Si: silicon with 1 C and 4 O added, structure c5a92f / PBEsol / energy relative to the starting structure: -0.56 eV